DFT results

rev-vdW-DF2 predicts that ring-closed C(C(C)(CH3))CHCC(C)CHCH adsorbed on ruthenium (10-11) has a net atoms-in-molecules (AIM) charge of the adsorbate of -1.50 e, a work function change upon adsorption at one adsorbate per 1.59 nm² of -0.55 eV and an ω_max of the adsorbate (harmonic) of 3082 cm⁻¹. rev-vdW-DF2 gives Mo(321) with adsorbed NCCN a net atoms-in-molecules (AIM) charge of the adsorbate of -2.50 e, a work function change upon adsorption at one adsorbate per 1.11 nm² of 0.13 eV and an ω_max of the adsorbate (harmonic) of 1106 cm⁻¹. rev-vdW-DF2 gives Rh(CH3NC(CH3)NCH2)(CO)2 adsorbed on Rh(111) (remark: a bond is so stretched that an adsorbate may be little more than its pieces; a ligand is bound by another atom than usual) a net atoms-in-molecules (AIM) charge of the adsorbate of -0.61 e, a work function change upon adsorption at one adsorbate per 1.57 nm² of -0.55 eV and an ω_max of the adsorbate (harmonic) of 3028 cm⁻¹. r²SCAN+rVV10 predicts that AlMe2Cl adsorbed on α-quartz SiO2(0001) with 9.7 F per nm² (coverage 0.70 per nm², intact) (remark: at best metastable, as a reacted form is lower in r2SCAN+rVV10) has a net QTAIM charge of the adsorbate of 0.05 e and a vacuum level shift upon adsorption of 0.18 eV.